First-principles data

optB88-vdW//rev-vdW-DF2 gives Al(CH3CH(CH2)CH3)(iPr-amd) adsorbed on Al-terminated Ni2Al3(10-11) (iPr-amd: N,N'-diisopropylacetamidinate) (remark: the same calculation in rev-vdW-DF2 missed its lab check) a formation energy (against Al(s), CH4(g), NH3(g) and H2(g)) of 5.59 eV.